Computed values

Within r2SCAN+SOC, holes in ScTaIr2Sb2 (space group Pmn21) (remark: The undoped crystal's own electrons and holes change the coefficient by 10 μV/K or more up to 10¹⁹ per cm³ at 900 K, and the second set's often at heavier doping and lower temperature too. Those values hang on the gap, and on giving electrons and holes the same relaxation time. HSE06 gives these bands a gap of 1.12 eV) is found to have a thermopower S with 1e+18 carriers/cm³ at 900 K of 176 uV/K, a thermopower S with 1e+19 carriers/cm³ at 900 K of 412 uV/K, a thermopower S with 1e+20 carriers/cm³ at 900 K of 238 uV/K and a thermopower S with 1e+21 carriers/cm³ at 900 K of 94 uV/K.

Within r2SCAN+SOC, positive charge carriers (holes) in Ag₅(PO₄)F₂ (space group No. 38) (remark: The undoped crystal's own electrons and holes change the coefficient by 10 μV/K or more up to 10¹⁸ per cm³ at 300 K, up to 10¹⁹ at 600 K and up to 10²⁰ at 900 K, and the second set's often at heavier doping and lower temperature too. Those values, of which some even have their sign reversed, hang on the gap, and on giving electrons and holes the same relaxation time. r2SCAN usually makes a gap too narrow. HSE06 gives these bands a gap of 1.47 eV) is found to have a thermopower S with 1e+18 carriers/cm³ at 900 K of -131 uV/K, a thermopower S with 1e+19 carriers/cm³ at 900 K of -83 uV/K, a thermopower S with 1e+20 carriers/cm³ at 900 K of 258 uV/K and a thermopower S with 1e+21 carriers/cm³ at 900 K of 168 uV/K.

Within HSE06+SOC, conduction-band electrons in CaSc₂Te₄ (space group No. 10) is found to have a thermopower S with 1e+18 carriers/cm³ at 900 K of -116 uV/K, a thermopower S with 1e+19 carriers/cm³ at 900 K of -398 uV/K, a thermopower S with 1e+20 carriers/cm³ at 900 K of -246 uV/K and a thermopower S with 1e+21 carriers/cm³ at 900 K of -99 uV/K.

Holes in Ga2S3 (space group Imm2) was studied in r2SCAN+SOC, where its thermopower S with 1e+18 carriers/cm³ at 900 K equals 722 uV/K, its thermopower S with 1e+19 carriers/cm³ at 900 K equals 524 uV/K, its thermopower S with 1e+20 carriers/cm³ at 900 K equals 327 uV/K and its thermopower S with 1e+21 carriers/cm³ at 900 K equals 139 uV/K.

Positive charge carriers (holes) in Ca₂CuZn₂P₃ (space group No. 194) was studied in HSE06+SOC, where its thermopower S with 1e+18 carriers/cm³ at 900 K equals 403 uV/K, its thermopower S with 1e+19 carriers/cm³ at 900 K equals 389 uV/K and its thermopower S with 1e+20 carriers/cm³ at 900 K equals 199 uV/K.

Positive charge carriers (holes) in AgZn₂GaS₄ (space group No. 121) was studied in r2SCAN+SOC, where its thermopower S with 1e+18 carriers/cm³ at 900 K equals 797 uV/K, its thermopower S with 1e+19 carriers/cm³ at 900 K equals 599 uV/K, its thermopower S with 1e+20 carriers/cm³ at 900 K equals 401 uV/K and its thermopower S with 1e+21 carriers/cm³ at 900 K equals 211 uV/K.

Positive charge carriers (holes) in V₂WO₈ (space group No. 8) was studied in r2SCAN+SOC, where its thermopower S with 1e+18 carriers/cm³ at 900 K equals 801 uV/K, its thermopower S with 1e+19 carriers/cm³ at 900 K equals 605 uV/K, its thermopower S with 1e+20 carriers/cm³ at 900 K equals 407 uV/K and its thermopower S with 1e+21 carriers/cm³ at 900 K equals 218 uV/K.

Within HSE06+SOC, holes in Ag3CrO4F (space group P-43m) is found to have a thermopower S with 1e+18 carriers/cm³ at 900 K of 766 uV/K, a thermopower S with 1e+19 carriers/cm³ at 900 K of 568 uV/K, a thermopower S with 1e+20 carriers/cm³ at 900 K of 370 uV/K and a thermopower S with 1e+21 carriers/cm³ at 900 K of 180 uV/K.

Within HSE06+SOC, electrons in Ag2HgSiSe3S (space group Cm) is found to have a thermopower S with 1e+18 carriers/cm³ at 900 K of -440 uV/K, a thermopower S with 1e+19 carriers/cm³ at 900 K of -250 uV/K and a thermopower S with 1e+20 carriers/cm³ at 900 K of -115 uV/K.

Holes in GaMoO4F (space group P4/nmm) was studied in r2SCAN+SOC, where its thermopower S with 1e+18 carriers/cm³ at 900 K equals 777 uV/K, its thermopower S with 1e+19 carriers/cm³ at 900 K equals 579 uV/K, its thermopower S with 1e+20 carriers/cm³ at 900 K equals 382 uV/K and its thermopower S with 1e+21 carriers/cm³ at 900 K equals 197 uV/K.

Within r2SCAN+SOC, positive charge carriers (holes) in double perovskite Ba₂DySbO₆ is found to have a thermopower S with 1e+18 carriers/cm³ at 900 K of 848 uV/K, a thermopower S with 1e+19 carriers/cm³ at 900 K of 650 uV/K, a thermopower S with 1e+20 carriers/cm³ at 900 K of 452 uV/K and a thermopower S with 1e+21 carriers/cm³ at 900 K of 253 uV/K.

Positive charge carriers (holes) in GeSe (space group No. 166) was studied in HSE06+SOC, where its thermopower S with 1e+18 carriers/cm³ at 900 K equals -86 uV/K, its thermopower S with 1e+19 carriers/cm³ at 900 K equals -35 uV/K and its thermopower S with 1e+20 carriers/cm³ at 900 K equals 152 uV/K.

Within HSE06+SOC, positive charge carriers (holes) in Au₃P₁₁ (space group No. 8) is found to have a thermopower S with 1e+18 carriers/cm³ at 900 K of 498 uV/K, a thermopower S with 1e+19 carriers/cm³ at 900 K of 311 uV/K and a thermopower S with 1e+20 carriers/cm³ at 900 K of 143 uV/K.

Positive charge carriers (holes) in Nb₅Ga₁₃ (space group No. 65) was studied in r2SCAN+SOC (remark: The undoped crystal's own electrons and holes change the coefficient by 10 μV/K or more up to 10²¹ per cm³ at 300 K, up to 10²¹ at 600 K and up to 10²¹ at 900 K, and the second set's often at heavier doping and lower temperature too. Those values hang on the overlap, and on giving electrons and holes the same relaxation time. HSE06 gives these bands no gap), where its thermopower S with 1e+18 carriers/cm³ at 900 K equals 32 uV/K, its thermopower S with 1e+19 carriers/cm³ at 900 K equals 32 uV/K, its thermopower S with 1e+20 carriers/cm³ at 900 K equals 32 uV/K and its thermopower S with 1e+21 carriers/cm³ at 900 K equals 31 uV/K.

Conduction-band electrons in Y₄C₇ (space group No. 14) was studied in r2SCAN+SOC (remark: The undoped crystal's own electrons and holes change the coefficient by 10 μV/K or more up to 10¹⁹ per cm³ at 300 K, up to 10¹⁹ at 600 K and up to 10²⁰ at 900 K, and the second set's often at heavier doping and lower temperature too. Those values hang on the gap, and on giving electrons and holes the same relaxation time. r2SCAN usually makes a gap too narrow. HSE06 gives these bands a gap of 0.33 eV), where its thermopower S with 1e+18 carriers/cm³ at 900 K equals -48 uV/K, its thermopower S with 1e+19 carriers/cm³ at 900 K equals -65 uV/K and its thermopower S with 1e+20 carriers/cm³ at 900 K equals -128 uV/K.

Positive charge carriers (holes) in CaAgSb (space group No. 62) was studied in r2SCAN+SOC (remark: The undoped crystal's own electrons and holes change the coefficient by 10 μV/K or more up to 10¹⁸ per cm³ at 300 K, up to 10¹⁹ at 600 K and up to 10¹⁹ at 900 K, and the second set's often at heavier doping and lower temperature too. Those values hang on the gap, and on giving electrons and holes the same relaxation time. r2SCAN usually makes a gap too narrow. HSE06 gives these bands a gap of 0.33 eV), where its thermopower S with 1e+18 carriers/cm³ at 900 K equals 13 uV/K, its thermopower S with 1e+19 carriers/cm³ at 900 K equals 50 uV/K and its thermopower S with 1e+20 carriers/cm³ at 900 K equals 107 uV/K.

Conduction-band electrons in cubic ZnIn₂S₄ (space group No. 227) was studied in HSE06+SOC, where its thermopower S with 1e+18 carriers/cm³ at 900 K equals -458 uV/K, its thermopower S with 1e+19 carriers/cm³ at 900 K equals -276 uV/K and its thermopower S with 1e+20 carriers/cm³ at 900 K equals -169 uV/K.

Conduction-band electrons in 1T-ZrS₂ was studied in r2SCAN+SOC (remark: The undoped crystal's own electrons and holes change the coefficient by 10 μV/K or more up to 10¹⁸ per cm³ at 900 K, and the second set's often at heavier doping and lower temperature too. Those values hang on the gap, and on giving electrons and holes the same relaxation time. r2SCAN usually makes a gap too narrow. HSE06 gives these bands a gap of 1.66 eV), where its thermopower S with 1e+18 carriers/cm³ at 900 K equals -681 uV/K, its thermopower S with 1e+19 carriers/cm³ at 900 K equals -563 uV/K, its thermopower S with 1e+20 carriers/cm³ at 900 K equals -367 uV/K and its thermopower S with 1e+21 carriers/cm³ at 900 K equals -183 uV/K.

Within HSE06+SOC, positive charge carriers (holes) in ZnIn₂Te₄ (space group No. 82) is found to have a thermopower S with 1e+18 carriers/cm³ at 900 K of 623 uV/K, a thermopower S with 1e+19 carriers/cm³ at 900 K of 425 uV/K, a thermopower S with 1e+20 carriers/cm³ at 900 K of 237 uV/K and a thermopower S with 1e+21 carriers/cm³ at 900 K of 91 uV/K.

Within r2SCAN+SOC, positive charge carriers (holes) in M-Nb₂O₅ (remark: The holes are so heavy that they may hop rather than move in bands, which the calculation assumes) is found to have a thermopower S with 1e+18 carriers/cm³ at 900 K of 829 uV/K, a thermopower S with 1e+19 carriers/cm³ at 900 K of 631 uV/K, a thermopower S with 1e+20 carriers/cm³ at 900 K of 432 uV/K and a thermopower S with 1e+21 carriers/cm³ at 900 K of 229 uV/K.

Conduction-band electrons in K₃Na₂LiTeO₆ (space group No. 9) was studied in r2SCAN+SOC, where its thermopower S with 1e+18 carriers/cm³ at 900 K equals -539 uV/K, its thermopower S with 1e+19 carriers/cm³ at 900 K equals -343 uV/K and its thermopower S with 1e+20 carriers/cm³ at 900 K equals -160 uV/K.

Positive charge carriers (holes) in Ba₃P₂S₈ (space group No. 164) was studied in r2SCAN+SOC, where its thermopower S with 1e+18 carriers/cm³ at 900 K equals 689 uV/K, its thermopower S with 1e+19 carriers/cm³ at 900 K equals 491 uV/K, its thermopower S with 1e+20 carriers/cm³ at 900 K equals 299 uV/K and its thermopower S with 1e+21 carriers/cm³ at 900 K equals 151 uV/K.

Within r2SCAN+SOC, holes in Rb2KScF6 (space group I4/m) (remark: The holes are so heavy that they may hop rather than move in bands, which the calculation assumes) is found to have a thermopower S with 1e+18 carriers/cm³ at 900 K of 946 uV/K, a thermopower S with 1e+19 carriers/cm³ at 900 K of 748 uV/K, a thermopower S with 1e+20 carriers/cm³ at 900 K of 550 uV/K and a thermopower S with 1e+21 carriers/cm³ at 900 K of 352 uV/K.

Within r2SCAN+SOC, holes in Ca4BiSbS (space group I4mm) (remark: The undoped crystal's own electrons and holes change the coefficient by 10 μV/K or more up to 10¹⁸ per cm³ at 900 K, and the second set's often at heavier doping and lower temperature too. Those values hang on the gap, and on giving electrons and holes the same relaxation time. r2SCAN usually makes a gap too narrow. HSE06 gives these bands a gap of 1.03 eV) is found to have a thermopower S with 1e+18 carriers/cm³ at 900 K of 467 uV/K, a thermopower S with 1e+19 carriers/cm³ at 900 K of 348 uV/K, a thermopower S with 1e+20 carriers/cm³ at 900 K of 178 uV/K and a thermopower S with 1e+21 carriers/cm³ at 900 K of 58 uV/K.

Positive charge carriers (holes) in K₂PbP₄O₁₂ (space group No. 82) was studied in r2SCAN+SOC, where its thermopower S with 1e+18 carriers/cm³ at 900 K equals 716 uV/K, its thermopower S with 1e+19 carriers/cm³ at 900 K equals 518 uV/K, its thermopower S with 1e+20 carriers/cm³ at 900 K equals 322 uV/K and its thermopower S with 1e+21 carriers/cm³ at 900 K equals 135 uV/K.

Conduction-band electrons in MgSc₂HfS₆ (space group No. 146) was studied in HSE06+SOC, where its thermopower S with 1e+18 carriers/cm³ at 900 K equals -787 uV/K, its thermopower S with 1e+19 carriers/cm³ at 900 K equals -589 uV/K, its thermopower S with 1e+20 carriers/cm³ at 900 K equals -392 uV/K and its thermopower S with 1e+21 carriers/cm³ at 900 K equals -201 uV/K.

Within r2SCAN+SOC, positive charge carriers (holes) in Sn₃O₄ (space group No. 135) is found to have a thermopower S with 1e+18 carriers/cm³ at 900 K of 758 uV/K, a thermopower S with 1e+19 carriers/cm³ at 900 K of 559 uV/K, a thermopower S with 1e+20 carriers/cm³ at 900 K of 361 uV/K and a thermopower S with 1e+21 carriers/cm³ at 900 K of 165 uV/K.

Electrons in β-B2O3 (space group Cmc21) was studied in r2SCAN+SOC, where its thermopower S with 1e+18 carriers/cm³ at 900 K equals -623 uV/K, its thermopower S with 1e+19 carriers/cm³ at 900 K equals -427 uV/K, its thermopower S with 1e+20 carriers/cm³ at 900 K equals -248 uV/K and its thermopower S with 1e+21 carriers/cm³ at 900 K equals -154 uV/K.

Within r2SCAN+SOC, positive charge carriers (holes) in LiSrBi (space group No. 62) (remark: The undoped crystal's own electrons and holes change the coefficient by 10 μV/K or more up to 10¹⁸ per cm³ at 600 K and up to 10¹⁹ at 900 K, and the second set's often at heavier doping and lower temperature too. Those values hang on the gap, and on giving electrons and holes the same relaxation time. r2SCAN usually makes a gap too narrow. HSE06 gives these bands a gap of 0.50 eV) is found to have a thermopower S with 1e+18 carriers/cm³ at 900 K of 95 uV/K, a thermopower S with 1e+19 carriers/cm³ at 900 K of 253 uV/K and a thermopower S with 1e+20 carriers/cm³ at 900 K of 144 uV/K.

Within HSE06+SOC, conduction-band electrons in brownmillerite Ba₂In₂O₅ is found to have a thermopower S with 1e+18 carriers/cm³ at 900 K of -477 uV/K, a thermopower S with 1e+19 carriers/cm³ at 900 K of -282 uV/K and a thermopower S with 1e+20 carriers/cm³ at 900 K of -114 uV/K.

Within r2SCAN+SOC, positive charge carriers (holes) in CdZnSi₂As₄ (space group No. 82) is found to have a thermopower S with 1e+18 carriers/cm³ at 900 K of 671 uV/K, a thermopower S with 1e+19 carriers/cm³ at 900 K of 475 uV/K, a thermopower S with 1e+20 carriers/cm³ at 900 K of 287 uV/K and a thermopower S with 1e+21 carriers/cm³ at 900 K of 135 uV/K.

Within HSE06+SOC, conduction-band electrons in Li₃AuO₃ (space group No. 136) is found to have a thermopower S with 1e+18 carriers/cm³ at 900 K of -775 uV/K, a thermopower S with 1e+19 carriers/cm³ at 900 K of -577 uV/K, a thermopower S with 1e+20 carriers/cm³ at 900 K of -379 uV/K and a thermopower S with 1e+21 carriers/cm³ at 900 K of -186 uV/K.